1. ZrTa$_2$PdZn$_2$ in I4mm, no. 107: HSE06 (remark: doubtful: the cell and its end members may not have kept one structure) energy of mixing from Zr3PdZn2 and Ta3PdZn2 in the P4/mmm structure 23.08 meV/atom
2. K$_2$CdGeS$_4$ in I$\bar{4}$, no. 82: HSE06 formation energy -0.93 eV per atom
3. Ba₂IrZnO₆ in Fm3̄m, under 3 GPa: PBEsol (remark: not the ground state) volume 12.7 Å³ per atom
4. Sr$_3$GaO in Pm$\bar{3}$m, no. 221: PET-OMAD-S (machine-learned potential) lowest optical phonon at the zone centre (negative if imaginary) 72.82 cm⁻¹
5. SrAl$_4$S$_7$ in C2/c, no. 15, ε_[010] = -1%, uniaxial: r2SCAN longest distance from Sr to its first shell of neighbours 3.376 Å, mean transverse strain 0.198 %
6. ordered W$_{0.25}$Mo$_{0.75}$Te$_2$ in Imm2, no. 44, under biaxial strain of +3% in the (010) plane: r2SCAN+rVV10 (remark: without LO-TO splitting) highest zone-center phonon frequency 285 cm⁻¹
7. SrBeAsH in P3m1, no. 156: PBEsol hole mass (harmonic mean over directions) 0.749 m_e, shear modulus (Hill average) 52.39 GPa, Young's modulus (Hill average) 123.3 GPa, elastic constant C11 155.0 GPa, elastic constant C12 31.92 GPa
8. TaMo$_5$Ir$_2$ in P$\bar{4}$m2, no. 115: PBEsol density of states within about 0.2 eV of the Fermi level 1.093 states/eV per atom, shear modulus (Hill average) 120.7 GPa, Young's modulus (Hill average) 318.7 GPa, elastic constant C11 544.7 GPa, elastic constant C12 177.5 GPa, elastic constant C13 173.4 GPa
9. TlCdInI$_5$Br in P1, no. 1: HSE06 mean distance from I to its 2 nearest neighbours 2.958 Å
10. GaAlBP$_3$ in P3m1, no. 156, under biaxial strain of -0.75% in the (0001) plane: r2SCAN volume 17.2 Å³ per atom
11. AlP in P4$_2$/mnm, no. 136, ε_[001] = +1.5%, uniaxial: PBEsol lowest optical phonon at the zone centre (negative if imaginary) 38.89 cm⁻¹, mean lattice thermal conductivity at 300 K 39.05 W/(m K), lattice thermal conductivity across the c axis at 300 K 32.98 W/(m K), lattice thermal conductivity along the c axis at 300 K 51.20 W/(m K), mean lattice thermal conductivity at 300 K with a single isotope of each element 39.05 W/(m K) [expt.: unstrained AlP (F-43m): thermal conductivity = 0.9 W/(cm K) (300 K); unstrained AlP (zincblende, F-43m): thermal conductivity = 0.9 W/(cm K)]
12. Pb$_3$Sn$_3$S$_2$Se$_4$ in P$\bar{3}$m1, no. 164, ε_[1$\bar{1}$00] = +0.75%, uniaxial: PBEsol energy relative to the unstrained cell 0.271 meV/atom, uniaxial stress, positive in tension 0.440 GPa
13. Ta$_5$Fe in P4/mmm, no. 123, under biaxial strain of +2.4% in the (100) plane: EAM (force field) energy relative to the unstrained cell 9.754 meV/atom, mean in-plane stress, positive in tension 3.911 GPa
14. VMo$_3$S$_2$Se$_6$ in P3m1, no. 156: rVV10 elastic constant C13 13.64 GPa, elastic constant C33 54.37 GPa, elastic constant C44 12.18 GPa, largest spin moment on one atom 0.907 μB, Poisson's ratio (Hill average) 0.254
15. Sr2IrPtCN in F222: HSE06 density of states within about 0.4 eV of the Fermi level 0.232 states/eV per atom, highest zone-centre vibration of the computed cell 970.5 cm⁻¹
16. LiSrBi in P4/nmm, no. 129: PBEsol elastic constant C13 21.41 GPa, elastic constant C33 42.88 GPa, elastic constant C44 23.12 GPa, Poisson's ratio (Hill average) 0.216, longitudinal speed of sound in a polycrystal 3.243 km/s, transverse speed of sound in a polycrystal 1.952 km/s
17. BaZnO2 in Cmcm, at 10 GPa: r2SCAN (remark: doubtful: two programs disagree under PBEsol) longest distance from Ba to its first shell of neighbours 2.693 Å
18. KCl$_2$ in I4/mmm, no. 139: r2SCAN static dielectric constant 8.3
19. K3LuBrCl5 in P1: PET-MAD-S 1.6 (machine-learned potential) formation energy -2.39 eV per atom
20. Mn$_2$RhB$_2$ in Cmmm, no. 65: HSE06 (remark: without LO-TO splitting) highest zone-center phonon frequency 798 cm⁻¹
21. BeLiAgGeS₄ in I4̄, No. 82: HSE06 lowest optical phonon at the zone centre (negative if imaginary) 71.37 cm⁻¹
22. Ca3Ga2Sb4 in C2/c: MACE-MPA-0 (machine-learned potential) lowest optical phonon at the zone centre (negative if imaginary) 45.49 cm⁻¹
23. ScGaN2 in C2/m, on the lattice of ScInN2: r2SCAN mean distance to the nearest neighbour 2.196 Å, mean distance from the Ga site to its 6 nearest neighbours 2.271 Å
24. RbKNaAs in F$\bar{4}$3m, no. 216: LDA bulk modulus 23 GPa
25. SrPb$_5$Te$_6$ in C2/m, no. 12, under biaxial strain of +3% in the (010) plane: PBEsol (remark: without LO-TO splitting) highest zone-center phonon frequency 121 cm⁻¹
26. WNi$_3$Mg$_2$ in P4/mmm, no. 123: optB88-vdW density of states within about 0.4 eV of the Fermi level 0.582 states/eV per atom
27. InGaAl₂N₄ in #166, (0001) biaxial strain, ε = +1%: r2SCAN energy relative to the unstrained cell 3.432 meV/atom, mean in-plane stress, positive in tension 5.845 GPa
28. Hg$_2$Zn$_3$SSe$_4$ in R3m, no. 160, under biaxial strain of +3.6% in the (11$\bar{2}$0) plane: PBEsol energy relative to the unstrained cell 19.54 meV/atom, mean in-plane stress, positive in tension 3.551 GPa
29. PdAl$_2$ in Fm$\bar{3}$m, no. 225: r2SCAN+SOC volume 17.1 Å³ per atom
30. Ba$_2$Pb$_2$P$_2$O in I4/mmm, no. 139: PBEsol (remark: without LO-TO splitting) highest zone-center phonon frequency 206 cm⁻¹
31. LaPdIn$_2$Si in Imm2, no. 44: PBEsol lowest optical phonon at the zone centre (negative if imaginary) 37.09 cm⁻¹
32. AlBN2 in R3m, -0.75% uniaxial strain along [0001]: r2SCAN volume 8.1 Å³ per atom